{"compound": "H_i near the pseudomorphic Si0.5Ge0.5/Si(001) interface", "system": "1.4 Å from interface 1 into the Si, q = +1: bonded to 2 Si, q = -1: bonded to 1 Si", "method": "TASK", "remark": "one site in one model; one charge is only metastable; the same calculation in HSE06 missed its lab check", "0/-1 CTL relative to the Si0.5Ge0.5 VBM [eV]": -0.09}